DFT results

Ga–N bond cleavage by aqueous H<sub>3</sub>PO<sub>4</sub> in [Ga(OH)<sub>3</sub>–NH<sub>2</sub>]⁻ (a cluster model of GaN in alkaline solution), 3 further explicit waters, etchant at 1 mol/L, a path on which the metal first binds the new group by ωB97M-V/SMD//B3LYP-D4 (remark: this method missed its lab check; includes the metal's uptake of water; the metal may hold too few waters) → electronic energy ΔE of the prereaction complex referenced to the free reactants -163.8 kJ mol⁻¹, TS1 electronic energy relative to the free reactants (Ga-O bond forms) -157.2 kJ mol⁻¹, electronic energy of the intermediate (bond intact, new non-water ligand on the metal) relative to separated reactants -184.2 kJ mol⁻¹, ΔE(TS2, Ga–N cleavage) relative to separated reactants -145.8 kJ mol⁻¹, electronic energy of the product complex relative to the isolated reactants -180.1 kJ mol⁻¹
the aqueous cleavage of the In-O bond of InF2(H2O)-OIn(OH)2(H2O) (a cluster model of In2O3) by HF, 3 further explicit waters, etchant at 1 mol/L, a path on which the metal first binds the new group by ωB97M-V/SMD//B3LYP-D4 (remark: this method missed its lab check; includes the metal's uptake of water; the metal may hold too few waters; forms with a further bridge, which can be much lower, were left out) → electronic energy ΔE of the prereaction complex referenced to the free reactants -145.2 kJ mol⁻¹, TS1 electronic energy relative to the free reactants (In-F bond forms) -121.9 kJ mol⁻¹, electronic energy of the intermediate (bond intact, new non-water ligand on the metal) relative to separated reactants -177.3 kJ mol⁻¹, E<sub>elec</sub>(TS2, In–O breaking and H transfer) − E<sub>elec</sub>(separated reactants) -128.2 kJ mol⁻¹, electronic energy of the product complex relative to the isolated reactants -128.2 kJ mol⁻¹
Si–C cleavage reaction of Si(CH<sub>2</sub>SiH<sub>3</sub>)<sub>2</sub>(OH)-CH<sub>2</sub>SiH<sub>3</sub> (a cluster modeling SiC or SiCO) with HF in water, 3 further explicit waters, etchant at 1 mol/L, dissociative path by ωB97M-V/SMD//B3LYP-D4 (remark: this method missed its lab check) → electronic energy ΔE of the prereaction complex referenced to the free reactants -31.4 kJ mol⁻¹, electronic energy of the first transition state relative to the separated reactants (H transfer) 96.8 kJ/mol, electronic energy of the first intermediate relative to the separated reactants (with the bond whole) 89.8 kJ/mol, electronic energy of the second intermediate relative to the separated reactants (with the bond broken and nothing in its place) 71.2 kJ/mol, electronic energy of the product complex relative to the isolated reactants -143.1 kJ mol⁻¹
splitting of Si(CH<sub>3</sub>)<sub>2</sub>(OH)–OSi(OH)<sub>3</sub> (a cluster mimicking low-k organosilica) at the Si–O bond by H<sub>3</sub>PO<sub>4</sub> under aqueous conditions, 3 further explicit waters, etchant at 1 mol/L, direct path with no adduct by ωB97M-V/SMD//B3LYP-D4 (remark: this method missed its lab check; a structure keeps a stray imaginary mode) → electronic energy ΔE of the prereaction complex referenced to the free reactants -67.4 kJ mol⁻¹
aqueous-phase Si–N bond scission by HF + H<sub>3</sub>O⁺ in the SiBN model cluster Si(OH)<sub>3</sub>-NHBH<sub>2</sub>, 3 further explicit waters, etchant at 1 mol/L, its parts already together, associative path by ωB97M-V/SMD//B3LYP-D4 (remark: this method missed its lab check) → electronic energy ΔE of the prereaction complex referenced to the free reactants -39.9 kJ mol⁻¹, TS1 electronic energy relative to infinitely separated reactants (Si-F bond forming, 3 H transfers) -10.3 kJ mol⁻¹, electronic energy of intermediate 1 (adduct) referenced to the infinitely separated reactants -62.8 kJ mol⁻¹, electronic energy of TS2 (2 H transfers) relative to the separated reactants -3.7 kJ mol⁻¹, ΔE<sub>el</sub>(separated reactants → adduct IM2) -24.9 kJ mol⁻¹, third-step (H transfer) transition-state electronic energy relative to the reactants at infinite separation -14.4 kJ mol⁻¹
aqueous oxidation of the Si-Si bond of SiH-Si under the dimer of a nine-atom cage cut from Si(100) and capped with H (a cluster model of silicon) by peracetic acid, 3 further explicit waters, etchant at 1 mol/L, one-step oxidation by ωB97M-V/SMD//B3LYP-D4 (remark: this method missed its lab check) → electronic energy ΔE of the prereaction complex referenced to the free reactants -33.1 kJ mol⁻¹, electronic energy of the transition state relative to the separated reactants (2 Si-O bonds form, Si-Si breaks, O-O breaks and 4 H transfers) 58.0 kJ/mol, electronic energy of the product complex relative to the isolated reactants -515.8 kJ mol⁻¹
H<sub>2</sub>O<sub>2</sub>-mediated Si–O bond scission in the SiO<sub>2</sub> model cluster Si(OSiH<sub>3</sub>)F<sub>2</sub>-OSiH<sub>3</sub> in water without cleavage of the etchant's O–O bond, 3 further explicit waters, etchant at 1 mol/L, associative path by ωB97M-V/SMD//B3LYP-D4 (remark: this method missed its lab check) → electronic energy ΔE of the prereaction complex referenced to the free reactants -32.7 kJ mol⁻¹, electronic energy of the first transition structure (Si–O formation accompanied by H transfer) measured from the reactants at infinite separation -8.8 kJ mol⁻¹, E<sub>el</sub>(adduct intermediate) − E<sub>el</sub>(separated reactants) -13.9 kJ mol⁻¹, E<sub>elec</sub>(TS2, Si–O breaking and H transfer) − E<sub>elec</sub>(separated reactants) 12.8 kJ mol⁻¹, electronic energy of the product complex relative to the isolated reactants 5.2 kJ mol⁻¹
scission of the Si-N bond of Si(NHSiH<sub>3</sub>)(NH<sub>2</sub>)<sub>2</sub>-NHSiH<sub>3</sub> (a Si3N4 model cluster) by OH⁻ in aqueous solution, 3 further explicit waters, etchant at 1 mol/L, associative path by ωB97M-V/SMD//B3LYP-D4 (remark: this method missed its lab check) → electronic energy ΔE of the prereaction complex referenced to the free reactants -38.4 kJ mol⁻¹, TS1 electronic energy relative to the free reactants (Si-O bond forms) -12.6 kJ mol⁻¹, electronic energy of intermediate 1 (adduct) referenced to the infinitely separated reactants -52.0 kJ mol⁻¹, electronic energy of the second transition state (hydrogen transfer) with respect to the isolated reactants -14.0 kJ mol⁻¹, ΔE<sub>el</sub>(separated reactants → adduct IM2) -29.3 kJ mol⁻¹, E<sub>elec</sub>(TS3, Si–N cleavage) − ΣE_elec(isolated reactants) -26.9 kJ mol⁻¹
aqueous cleavage of the Si-O bond of Si(OH)3-OB(OH)3⁻ (a cluster model of borosilicate glass) by acid hydrolysis with H3O⁺, 3 further explicit waters, etchant at 1 mol/L, associative path by ωB97M-V/SMD//B3LYP-D4 (remark: this method missed its lab check) → electronic energy ΔE of the prereaction complex referenced to the free reactants -96.8 kJ mol⁻¹, TS1 electronic energy relative to the free reactants (Si-O bond forms) -36.4 kJ mol⁻¹, E<sub>el</sub>(adduct intermediate) − E<sub>el</sub>(separated reactants) -49.9 kJ mol⁻¹, ΔE<sub>el</sub>(TS2, Si–O cleavage + 2 H transfers) vs. separated reactants -35.0 kJ mol⁻¹, electronic energy of the product complex relative to the isolated reactants -81.4 kJ mol⁻¹
aqueous cleavage of the Si-O bond of SiF2-O in the ring SiF2O(SiH2O)3 (a cluster model of SiO2) by HF, 3 further explicit waters, etchant at 1 mol/L, associative path by ωB97M-V/SMD//B3LYP-D4 (remark: this method missed its lab check) → electronic energy ΔE of the prereaction complex referenced to the free reactants -36.9 kJ mol⁻¹, electronic energy of the first transition structure (Si–F formation accompanied by H transfer) measured from the reactants at infinite separation -37.0 kJ mol⁻¹, electronic energy of intermediate 1 (adduct) referenced to the infinitely separated reactants -59.7 kJ mol⁻¹, ΔE‡_elec (separated reactants → TS2, Si–O bond formation) -24.2 kJ mol⁻¹, ΔE<sub>el</sub>(separated reactants → adduct IM2) -45.9 kJ mol⁻¹, third-step (H transfer) transition-state electronic energy relative to the reactants at infinite separation -42.9 kJ mol⁻¹
the aqueous cleavage of the Si-O bond of Si(OSi(OH)3)2F-OSi(OH)3 (a cluster model of SiO2) by OH⁻, 3 further explicit waters, etchant at 1 mol/L, associative path by ωB97M-V/SMD//B3LYP-D4 (remark: this method missed its lab check) → electronic energy ΔE of the prereaction complex referenced to the free reactants -135.0 kJ mol⁻¹, electronic energy of the first transition structure (Si–O formation accompanied by H transfer) measured from the reactants at infinite separation -80.1 kJ mol⁻¹, E<sub>el</sub>(adduct intermediate) − E<sub>el</sub>(separated reactants) -129.0 kJ mol⁻¹, ΔE(TS2, Si–O cleavage) relative to separated reactants -104.2 kJ mol⁻¹, electronic energy of the product complex relative to the isolated reactants -129.7 kJ mol⁻¹
aqueous Al-Sb scission with HBr as the etching species (Al(OH)<sub>2</sub>(H<sub>2</sub>O)-SbH<sub>2</sub> cluster for AlSb), 3 further explicit waters, etchant at 1 mol/L, its parts already together, a path on which the metal first binds the new group by ωB97M-V/SMD//B3LYP-D4 (remark: this method missed its lab check; includes the metal's uptake of water; the metal may hold too few waters) → electronic energy ΔE of the prereaction complex referenced to the free reactants -80.4 kJ mol⁻¹, TS1 electronic energy relative to the free reactants (Al-Br bond forms) -76.3 kJ mol⁻¹, electronic energy change from the separated reactants to the first intermediate (metal bearing a new group other than water, bond still intact) -73.3 kJ mol⁻¹, ΔE(TS2, Al–Sb cleavage) relative to separated reactants -38.6 kJ mol⁻¹, electronic energy of the second intermediate relative to the separated reactants (with the bond broken and a new group other than water on the metal) -73.0 kJ/mol, third-step (H transfer) transition-state electronic energy relative to the reactants at infinite separation -61.4 kJ mol⁻¹